Calculated properties

According to DFT (PBE), the (110) surface of Ti2CrN3 (space group I4/mmm) (6.3 Å film) has a surface energy of 1.08 J m⁻². According to DFT (PBE), YNbO4(001) (space group P2/c, monoclinic) (slab thickness = 10.5 Å) (remark: doubtful: it includes the strain energy of another functional's geometry) has a surface energy of 0.81 J m⁻².